Simulation summary

| Formula | System | Functional | Remark | E_t − E_v (+1/0), a-HfO2 [eV] |
|---|---|---|---|---|
| substitutional germanium (Ge_Hf) near the interface in an amorphous HfO2-on-SiO2 stack, both layers amorphous | 0.1 Å into the amorphous HfO2 from interface 2, at a site bonded to 7 O | TASK | one site in one model; one charge is only metastable; the glass itself may hold the carrier; not converged with the cell's size; the same calculation in HSE06 missed its lab check | -0.66 |